DFT results

We ran r2SCAN on the Σ51 (551)[1-10] symmetric tilt grain boundary in CsCl-type IrAl and found that its smallest Al-Al interatomic spacing is 2.51 Å, its minimum Al-Ir distance is 2.38 Å and its smallest Ir-Ir interatomic spacing is 2.74 Å.
When CH$_3$C(O)OOH + SiH$_2$(OH)(SbH$_2$) → CH$_3$COOH + SiH$_2$(OH)(OSbH$_2$) (in water) (un-ionized molecules at 1 M in pure water, without explicit solvation) is calculated with ωB97M-V/SMD//B3LYP-D4 (remark: checked against only a few measurements), the ΔG$_{rxn}$ at 25 °C is -427.7 kJ mol⁻¹ and the ΔE$_{elec}$ of reaction is -433.7 kJ mol⁻¹.
We ran HSE06 (relaxed in HSE06) on O interstitial in amorphous In-Ga-Zn-O (In:Ga:Zn = 4:1:1) (site with a peroxide configuration at q = 0, O–Zn = 2.04 Å and O–In = 2.20, 2.46 Å on one O, O–In = 2.10, 2.35 Å on the other) (remark: a learned potential made the glass; not checked against measurements, and a related check on crystals missed; one site in one model) and found that its correlation energy U including structural relaxation is -0.93 eV.
We ran harmonic transition-state theory on r2SCAN+rVV10//rev-vdW-DF2 on CH$_3$N_ads → CH$_2$N_ads + H_ads on silicon-terminated NiSi$_2$(111) (remark: the same calculation in rev-vdW-DF2 missed its lab check on barriers) and found that its lg(k$_{fwd}$/s⁻¹) at 200 °C is 10.1, its lg(k$_{fwd}$/s⁻¹) at 300 °C is 10.6, its lg(k$_{fwd}$/s⁻¹) at 400 °C is 11.0 and its log10 of the reverse rate coefficient in s⁻¹ per surface site at 300 °C, for unit coverages of the reacting species is 6.3.
We ran HSE06 (partly with r2SCAN force constants) + T-matrix and Boltzmann transport on Ge on the C site in 4H-carborundum (space group P6$_3$mc, No. 186) (4H structure, h site of the C sublattice, 1e20 uncharged defects per cm³, single-mode RTA at 300 K) (remark: the same calculation in r2SCAN missed its lab check) and found that its ν at 50% cumulative κ$_L$ is 2.6 THz and its phonon MFP Λ at κ$_{cum}$/κ$_L$ = 50% is 1700 nm.
When an O atom (bonded to 3 In; 3.56 Å from the defect) at interstitial H (charge -1; as a hydroxyl; nearest metals In at 2.3 Å, Ga at 2.5 Å, In at 2.5 Å, Ga at 2.8 Å and Zn at 3.0 Å) in amorphous InGaZnO$_4$ generated with a cooling rate of 3 K/ps is calculated with LAK on r2SCAN geometries (remark: such values missed their lab check; a learned potential made the glass; metals trap two of the electrons, and in HSE06 such forms are almost never as stable as charge +1), the NQCC C_Q for ¹⁷O is 4.09 MHz.
We ran transition-state theory on optB88-vdW//r2SCAN+rVV10 on the reaction MoOCl3* + H2 → MoHCl3(OH)* on methylated amorphous SiO2 (a model of SiOCH), with 2.8 Si-CH3 and 1.4 OH per nm², carrying the product of O-H* + MoOCl4 → O-MoOCl3* + HCl (1.45 nm² cell, gas at 10 Pa) (remark: not checked against measurements; one patch of a glass that a learned potential made; the product can fall back, so it assumes a further step that takes 1 s; the reference surface relaxed to a lower form; the slab may have a lower form; with estimated vibrations) and found that its log10 of the net rate per site in s⁻¹ at 150 °C, ignoring competing reactions is -22.1, its log10 of the net rate per site in s⁻¹ at 250 °C, ignoring competing reactions is -19.8, its log10 of the net rate per site in s⁻¹ at 350 °C, ignoring competing reactions is -18.5 and its log10 of the net rate per site in s⁻¹ at 450 °C, ignoring competing reactions is -17.6.
When one Xe atom in amorphous SiOCN with 11 at.% H (Si$_{40}$O$_{40}$N$_{18}$C$_{10}$H$_{14}$ model) (deepest energy well in a single cell, centered 3.18 Å from the closest atom of the undisturbed matrix, with a closest contact of 3.20 Å between Xe and H) is calculated with PBE0-D3(BJ) on r2SCAN+rVV10 geometries (remark: not checked against measurements; the glass is a bond-switching model), the solution energy (relative to the free gas, negative if bound) is -0.51 eV.